Calculated properties

MgZr3Pd12 (space group P4/mmm); r2SCAN; density of states at the Fermi energy 0.27 per eV per atom
V₆O₁₁F (space group C2); r2SCAN+U; density of states at the Fermi energy 0.21 per eV per atom
ScRuGa (space group P-62m); r2SCAN; density of states at the Fermi energy 0.49 per eV per atom
pyrochlore La₂Ir₂O₇; r2SCAN; density of states at the Fermi energy 0.38 per eV per atom
Ni₂Rh₄Sn₂B (space group I4/mmm); r2SCAN; density of states at the Fermi energy 0.54 per eV per atom
YPd₂Sn₂ (space group I4/mmm); r2SCAN; density of states at the Fermi energy 0.49 per eV per atom
MgAuZn₃ (space group P2₁/m); r2SCAN; density of states at the Fermi energy 0.32 per eV per atom
Heusler Pd₂ZrAl; r2SCAN; density of states at the Fermi energy 0.64 per eV per atom
Ba3ZnGa (space group Cmcm); r2SCAN+rVV10; density of states at the Fermi energy 0.61 per eV per atom
Hf₂RhGa₂ (space group C2/m); r2SCAN; density of states at the Fermi energy 0.47 per eV per atom
MgAu₂Al (space group P6₃/mmc); r2SCAN; density of states at the Fermi energy 0.21 per eV per atom
SmSbTe (space group P4/nmm); r2SCAN+rVV10; density of states at the Fermi energy 0.19 per eV per atom